Calculated properties

crystal; space group; method; softest optical mode frequency at q = 0 (negative if unstable) [1/cm]
tetragonal FeMn₅; #123; SevenNet-l3i5 (machine-learned potential); 98.12
rhombohedral TaTiC; #160; SevenNet-l3i5 (machine-learned potential); 118.3